isolated Au adatom on single-layer MoS2; r2SCAN+rVV10; distance to the nearest S atom (at the easiest hop's saddle) 2.60 Å; height above the clean surface's outermost atom (at the easiest hop's saddle) 2.02 Å; Bader charge (at the easiest hop's saddle) 0.03 e; magnitude of its Hirshfeld spin moment (at the easiest hop's saddle) 0.55 μB